germanium dangling bond back-bonded to three germanium atoms near the interface of GeO2 with Ge(001), 1.5 Å into the Ge from interface 2, total charge 0, reaction: Ge• + HCl → Ge-Cl + H; LC-ωPBE (remark: one path at one site in one model; the released atom ends up bonded, not free; an end point may not be fully relaxed; the path dips below its start; the reactants have a lower arrangement; not checked against measurements); energy of the initial state with respect to the neutral dangling bond plus free HCl: 1.28 eV